Computed values

We ran PBEsol on monoclinic CrPd2Ag6 (C2/m) and found that its magnetic moment per atom is 0.44 μ_B/atom.
When orthorhombic Zn5MnPt6 (Immm) is calculated with r²SCAN (remark: not the ground state), the magnetic moment per atom is 0.37 μ_B/atom.
We ran LDA+U on tetragonal CsK2MnO4 (I-42m) and found that its magnetic moment per atom is 0.25 μ_B/atom.
We ran PBEsol on orthorhombic FePd4Au (Pmmm) (spins parallel) and found that its magnetic moment per atom is 0.71 μ_B/atom.
We ran r2SCAN+rVV10 on orthorhombic MnCoNi2 (Pmmm) (-1.5% biaxial strain in the (001) plane) and found that its magnetic moment per atom is 0.00 μ_B/atom.
When cubic perovskite lanthanum cobalt oxide is calculated with PBEsol (remark: doubtful), the magnetic moment per atom is 0.31 μ_B/atom. When LaCoO3 (phase not stated) is measured, the saturation moment per atom is 0.14 μB (epitaxial film under tensile strain).
We ran MS2 on tetragonal ZrFeBC (P4/nmm) (remark: not the ground state) and found that its magnetic moment per atom is 0.32 μ_B/atom.
We ran HSE06 on rhombohedral CrGaB2O6 (R-3) and found that its magnetic moment per atom is 0.30 μ_B/atom.
When tetragonal TiNb2Pb (P4_2/mmc) is calculated with LDA (VWN), the magnetic moment per atom is 0.00 μ_B/atom.
We ran PBEsol on orthorhombic Fe3GaN (Cmcm) and found that its magnetic moment per atom is 0.88 μ_B/atom.
When trigonal Pb3FeNb2O9 (P-3m1) is calculated with r²SCAN, the magnetic moment per atom is 0.27 μ_B/atom.
We ran r²SCAN on tetragonal CrMnPt6 (P4/mmm) and found that its magnetic moment per atom is 0.95 μ_B/atom.
We ran PBEsol on cubic Ta3Ni (Pm-3n) (on the lattice of Ta3Pd) and found that its magnetic moment per atom is 0.00 μ_B/atom.
When NiFeSb2O8 (Cmmm) is calculated with HSE06, the magnetic moment per atom is 0.33 μ_B/atom.
We ran PBEsol+SOC on HfZr2VS8 (C222) and found that its magnetic moment per atom is 0.08 μ_B/atom.
We ran LDA on cubic CrAu3 (Pm-3m) (+1% biaxial strain in the (001) plane) and found that its magnetic moment per atom is 1.10 μ_B/atom.